Computed values

Q: What does DD-r²SCAN give for Cl$_{i}$-Ge$_{Si}$ in diamond cubic Si (#227) (total magnetic moment 0 μB for q = +1 and 1 μB for q = 0) (remark: the pair isn't bound at some charges)?
A: The generalised configuration coordinate offset ΔQ between the +1 and 0 charge states is 1.52 amu^½ Å and the largest atom displacement on changing charge state, +1/0 is 0.21 angstrom.

Task: estimate the rev-vdW-DF2 result for a subsurface F interstitial in Ti$_{5}$Si$_{3}$(0001) (Si/Ti termination) (F coverage 4.2 atoms/nm² (2 per cell), most weakly bound atom at its most stable subsurface site within 2.15 Å of the surface, the rest staying adsorbed) (remark: this method missed its lab check on pure metals; run without spin, though it may be magnetic).
Answer: E − E(F on surface) 0.69 eV

Task: estimate the binary-encounter-Bethe (BEB) theory on Hartree-Fock orbitals with an ωB97M-V threshold result for gaseous Y(OEt)3 (name: triethoxoyttrium) (remark: not checked against measurements).
Answer: peak electron-impact TICS 25.2 Å² and electron impact energy at maximum σ$_{ion}$ 81 eV

Task: estimate the r²SCAN molecular dynamics result for the recoil ejection of SiO from the surface of 2×1 reconstructed Si$_{0.5}$Ge$_{0.5}$(100) surface, each dimer atom bearing one H, with O added at a density of 3.3 per square nanometre (14.81 eV outward normal kick, whole SiO moiety with shared ligands, anchored by 3 Si-Ge and 1 O-Si bonds, Si 3.54 Å below the highest atom, 1.22 nm² cell, 0 K, 1 trajectory).
Answer: m(SiO) within the atomic spheres at t = 6.86 fs 0.00 μ_B, m(SiO) within the atomic spheres at t = 14.94 fs 0.00 μ_B, m(SiO) within the atomic spheres at t = 23.72 fs 0.15 μ_B, m(SiO) within the atomic spheres at t = 34.13 fs 0.17 μ_B, m(SiO) within the atomic spheres at t = 46.13 fs 0.08 μ_B and m(SiO) within the atomic spheres at t = 56.53 fs 0.09 μ_B

Q: What does transition-state theory on rev-vdW-DF2 with r²SCAN+rVV10's prefactor give for an individual vanadium atom adsorbed on TiN(111) with a full oxygen adlayer continuing the nitrogen sublattice (remark: the same calculation in r2SCAN+rVV10 missed its lab check on barriers; functionals disagree on its spin; an idealized termination)?
A: The adatom hop rate per path along the easy diffusion direction at 25 °C is 2.4e-05 s⁻¹, the adatom hop rate per path along the easy diffusion direction at 100 °C is 0.074 s⁻¹, the adatom hop rate per path along the easy diffusion direction at 250 °C is 700 s⁻¹ and the adatom hop rate per path along the easy diffusion direction at 400 °C is 110000 s⁻¹.

Q: What does DFT-r2SCAN give for the recoil ejection of W from the surface of initially bare W(110), then modified (added Cl: 4.7 per nm²) (kick along the outward normal to the W atom, which has 10 W-W and 2 W-Cl bonds to the surface and lies 1.83 Å below the highest atom, 0.85 nm² cell at 0 K)?
A: The mean length of the W-W bonds anchoring it to the surface, before the kick is 2.93 angstrom, the mean length of its W-Cl bonds to the surface before the kick is 2.62 angstrom, the q(W) of the kicked atom (Bader partitioning, before recoil) is 0.23 e, the average Bader charge on the bonded Cl neighbours prior to recoil is -0.59 e and the average Bader charge on the bonded W neighbours prior to recoil is 0.11 e.

Task: estimate the RPBE//r²SCAN+rVV10 result for the reaction O-H* + SiMe3(NMe2) → O-SiMe3* + HNMe2 (first ligand exchange) on hydroxylated monoclinic ZrO2(-111), with 4.5 bridging OH per nm² (1.33 nm² cell) (remark: r2SCAN+rVV10 missed its lab check on barriers).
Answer: activation energy (largest minimum-to-saddle rise) 1.25 eV, apparent activation energy (TS relative to the separated reactants) 1.45 eV and back-reaction barrier (largest minimum-to-saddle climb) 1.51 eV

Task: estimate the RPBE//r²SCAN+rVV10 result for the etch reaction LaCl3(s) + 2 N2H4(g) → LaCl3(N2H4)2(g) of bulk LaCl$_{3}$ crystal (P63/m) (remark: only r2SCAN+rVV10 has a lab check's verdict).
Answer: overall reaction energy, normalized per atom removed -0.15 eV

Task: estimate the r²SCAN + T-matrix and Boltzmann transport result for La$_{In}$ in ZB InAs (neutral, defect concentration 1 × 10²⁰ cm⁻³) (remark: this method missed its lab check; the host's gap nearly or wholly closes in this functional).
Answer: κ$_{L}$ (300 K, boundary MFP 20 nm) 2.56 W/(m K), κ$_{L}$ (300 K, boundary MFP 100 nm) 4.52 W/(m K) and κ$_{L}$ (300 K, boundary MFP 1000 nm) 6.89 W/(m K)

Task: estimate the HSE06 (partly with r²SCAN force constants) + T-matrix and Boltzmann transport result for Pt$_{Ga}$ in α-GaN (defects with charge -1 and 2 unpaired electrons, no phonon scattering by free carriers, mean over crystal directions) (remark: the same calculation in r2SCAN missed its lab check on dopants that give free carriers; the defect's scattering is probably a little low; leaves out scattering by the defect's spin or reorientation; rough, as it's largely extrapolated to long waves).
Answer: lattice thermal conductivity at 300 K for a defect concentration of 1 × 10²¹ cm⁻³ 16.2 W/(m K)

Q: What does DFT-HSE06 give for V_Ga near the interface of SiO$_{2}$ on the polar faces of GaN (interface 2: N-polar GaN(000$\bar{1}$) against SiO$_{2}$, site 1.2 Å into GaN with 4 N neighbours) (remark: one site in one model)?
A: The spin-only total magnetic moment of the supercell, charge state +2 is 1 μ_B, the d(N–N), shortest across the vacancy in the +2 charge state is 1.16 angstrom and the Hirshfeld spin population of the most spin-polarized atom, N, charge state +2 is 0.55 μ_B.

Q: What does DFT-HSE06 give for Be$_{In}$ in bixbyite In$_{2}$O$_{3}$ (charge +1, spin 1, on the In site with 6 O at a mean 2.19 Å, about C1 symmetry, nucleus: Be with 3 O at 1.59 to 1.66 Å, part of the defect, 2.95 Å from the atom with the most spin) (remark: a lower, rearranged state exists)?
A: The isotropic hyperfine coupling constant for ⁹Be is 0.47 MHz, the ⁹Be anisotropic hyperfine parameter b (A∥ = a + 2b) is 0.19 MHz, the e²qQ/h (⁹Be) is 2.01 MHz, the EFG asymmetry (V$_{xx}$ − V$_{yy}$)/V$_{zz}$ is 0.12, the spin-up minus spin-down electron count in the atom's Voronoi cell is -0.005 electrons and the s-orbital spin population in the atom's PAW sphere is -0.001 electrons.

Task: estimate the r²SCAN+rVV10 result for the reaction BCl3 → BCl2* + Cl* (dissociative adsorption) on Ta(110) surface, no adsorbates or surface termination groups (slab model with a 1.23 nm² lateral cell) (remark: not checked against measurements).
Answer: adsorption energy of the reactant before it reacts (negative values mean binding) -2.56 eV, reaction energy from separated reactants to product -3.94 eV and reaction energy at the most stable site found, from separated reactants to product -4.20 eV

Task: estimate the r²SCAN ΔSCF on HSE06 geometries result for a Si atom (bonded to 4 Si at 2.34 to 2.36 Å; 3.8 Å from the defect's centre; 6.5 Å into the Si from the other interface) at a Si vacancy (charge -1; spin moment 1 μB; 8.6 Å into the Si from the interface) in a stack of SiO$_{2}$ on (110) silicon (remark: atoms' shifts narrowly missed their lab check; one small model of the interface; the mean of any spin-split line; the frozen core made Si's shifts 12% too large in test molecules).
Answer: Si 2p core-level shift (CLS) referenced to the same atom in the defect-free cell -0.44 eV

Q: What does HSE06 ΔSCF on r²SCAN geometries give for Y$_{Zr}$-C$_{O}$ in ZrHfO$_{4}$ (#7) (polar orthorhombic phase, Hf and Zr in alternate (001) planes, charge -1, on the O site with 2 Hf at 2.13 to 2.25 Å and 2 Zr at 2.13 to 2.26 Å, atom: O with 1 Hf at 2.05 Å, 1 Zr at 2.08 Å and 1 Y at 2.21 Å, 2.2 Å from the defect) (remark: such values missed their lab check)?
A: The oxygen 1s core-electron binding energy minus its value at the same site in the defect-free lattice is -0.55 eV and the O 1s BE shift referenced to the mean over O sites in the pristine host is -0.79 eV.

Q: What does DFT-r2SCAN give for N on O's site next to Y on Ti's site in anatase TiO2 (I41/amd) (in its lowest form at each charge) (remark: the pair may not be bound; not checked against measurements)?
A: The P$_{min}$ (q = -2, E$_{F}$ at VBM), lowest principal value of the elastic dipole tensor P$_{ij}$ (P > 0 for expansion) is 19.2 eV, the elastic dipole tensor, middle principal component, q = -2, E$_{F}$ at VBM, positive if the defect expands the lattice is 25.3 eV and the maximum principal elastic dipole, charge -2, E$_{F}$ − E$_{VBM}$ = 0 (positive for expansion) is 28.3 eV.

Q: What does r²SCAN+rVV10 give for the band of the bend of CH bonded to two C and Co (mixed with the C-C stretch of CH bonded to two C and Co; the 3rd highest in wavenumber of 6 such; 2 modes per cell) at the reacting site after the step CoCp(CO)2 → Co(C5H5)(CO)* + CO* on bare (0001)-oriented Ru (computational cell 1.0 nm² in area) (remark: such values missed their lab check in r2SCAN+rVV10; the product may have lower forms)?
A: The intensity-weighted band center in the harmonic approximation is 1067 1/cm.

Q: What does RPBE on rescaled r²SCAN geometries give for a free-standing 1.91 nm thick (110) film of OsAl (Pm-3m) (9 atomic layers, 300 K, current along [1-10]) (remark: not checked against measurements)?
A: The ballistic conductance per unit width at E − E$_{F}$ = -0.2 eV is 24.6 G₀/nm, the ballistic conductance per unit width at E − E$_{F}$ = -0.1 eV is 23.8 G₀/nm, the ballistic conductance per unit width at E − E$_{F}$ = +0.1 eV is 21.5 G₀/nm and the ballistic conductance per unit width at E − E$_{F}$ = +0.2 eV is 20.2 G₀/nm.

Q: What does HSE06 on r²SCAN geometries give for SiO$_{2}$ (#92) (α-cristobalite, shear on (001) along [010], other stresses relaxed) (remark: on a coarse k-mesh that may miss the band edges)?
A: The energy gap E$_{g}$ at the strain of maximum r2SCAN stress is 7.44 eV.

Task: estimate the DD-r²SCAN + one-dimensional multiphonon theory with HSE06 coupling result for F on O's site next to Li on Zn's site in InGaZnO4 (P2/m) (with its cations ordered, on the O site with 3 In + 1 Zn neighbours at a mean 2.12 Å, net spin 2 μB at charge +2 and 1 μB at charge +1) (remark: from an extrapolated curve; such values missed their lab check badly, and real capture can be far faster).
Answer: direct multiphonon hole capture cross-section at 300 K, charge state +1 3.8e-19 cm²

Task: estimate the ωB97M-V/C-PCM//B3LYP-D4 result for the cleavage of the Si–Si bond in the Si cluster model Si(OH)$_{3}$-SiH$_{2}$SiH$_{3}$ by HF in water (3 additional explicit water molecules, 1 M etchant, associative mechanism) (remark: this method missed its lab check).
Answer: Gibbs energy ΔG of the post-reactive complex relative to the reactants at infinite separation (25 °C) -109.9 kJ mol⁻¹

Task: estimate the HSE06 on r²SCAN geometries result for a Ga atom (bonded to 5 O; to 4 O without the defect; 3.81 Å from the defect) at interstitial H (charge -1; as H on metal; nearest metals Ga at 1.6 Å, Zn at 1.8 Å, Ga at 2.8 Å, Ga at 2.9 Å and Ga at 3.0 Å) in amorphous In-Ga-Zn-O (In:Ga:Zn = 1:4:1) (remark: such values missed their lab check; a learned potential made the glass; usually not the lowest form at this charge).
Answer: ⁷¹Ga QCC (C_Q) -21.3 MHz

Task: estimate the RPBE//rev-vdW-DF2 result for Al(CH$_{3}$)$_{2}$Cl* → Al(CH$_{3}$)$_{2}$* + Cl* over Al-terminated RuAl(100) in the presence of 6.5 CH$_{3}$ per nm² (slab area 1.07 × 10⁻¹⁴ cm² per cell) (remark: the saddle has no imaginary mode on a rigid slab; the layer rearranges into a higher form than its reference, and a lower one may exist; it binds differently on the clean surface).
Answer: ΔΔE_TS (covered − clean, each vs. gas phase) 3.02 eV

Q: What does r²SCAN+rVV10 give for a shorted capacitor of wurtzite Al0.67Sc0.33N (0001) between Mo(110) electrodes (8 cation planes thick, ordered alloy with zigzag chains of the rarer cation, bcc Mo strained to fit the film, single domain, with Si in place of all the outermost cations at its top interface, polarized toward the top interface, at the interface that the polarization points away from) (remark: not checked against measurements)?
A: The number of contacts from film Sc to electrode Mo, normalized by interface area is 14.5 per nm², the shortest distance from a film scandium atom to an electrode molybdenum atom is 2.75 angstrom and the mean contact distance between the film's scandium and the electrode's molybdenum atoms is 3.24 angstrom.